DFT results

r2SCAN meta-GGA gives orthorhombic BaCoPuS3 in Cmcm, No. 63 a closest Co–S contact distance of 2.36 Å, a closest Pu–S contact distance of 2.75 Å and a closest Ba–S contact distance of 3.19 Å.
r2SCAN meta-GGA gives Ba4Sr3In in P4/mmm a closest Ba–In contact distance of 3.65 Å, a NN Ba–Ba separation of 4.19 Å and a NN Sr–Sr separation of 4.22 Å.
r2SCAN meta-GGA predicts that monoclinic Na2PaNpO6 in P21/c, No. 14 has a closest Np–O contact distance of 2.09 Å, a closest Pa–O contact distance of 2.11 Å and a closest Na–O contact distance of 2.38 Å.
r2SCAN meta-GGA predicts that tetragonal HfMoSn in I4mm, No. 107 has a closest Hf–Mo contact distance of 2.89 Å and a closest Mo–Sn contact distance of 2.92 Å.
r2SCAN meta-GGA predicts that cubic MgTi3N in Pm-3m, No. 221 has a closest Ti–N contact distance of 2.09 Å and a closest Mg–Ti contact distance of 2.95 Å.
r2SCAN meta-GGA gives tetragonal Y(CO3)2 in I-42d, No. 122 a closest C–O contact distance of 1.26 Å and a closest Y–O contact distance of 2.31 Å.
r2SCAN meta-GGA predicts that orthorhombic NaLiMoO4 in Cmcm, No. 63 has a closest Mo–O contact distance of 1.77 Å, a closest Li–O contact distance of 1.92 Å and a closest Na–O contact distance of 2.38 Å.
r2SCAN meta-GGA gives rhombohedral La2ZnZrO6 in R-3, No. 148 a closest Zr–O contact distance of 2.08 Å, a closest Zn–O contact distance of 2.11 Å and a closest La–O contact distance of 2.36 Å.
r2SCAN meta-GGA predicts that rhombohedral CdRuF6 in R-3, No. 148 has a closest Ru–F contact distance of 1.92 Å and a closest Cd–F contact distance of 2.23 Å.
r2SCAN meta-GGA predicts that tetragonal La2CoPt3Ge4 in P-4m2, No. 115 has a closest Co–Ge contact distance of 2.51 Å, a closest Pt–Ge contact distance of 2.51 Å and a closest La–Co contact distance of 3.32 Å.
r2SCAN meta-GGA predicts that orthorhombic Ca2InAlO5 in Cmc21, No. 36 has a closest Al–O contact distance of 1.77 Å, a closest In–O contact distance of 2.15 Å and a closest Ca–O contact distance of 2.34 Å.
r2SCAN meta-GGA predicts that hexagonal Y5Sc in P-62m, No. 189 has a NN Y–Y separation of 3.48 Å and a closest Y–Sc contact distance of 3.52 Å.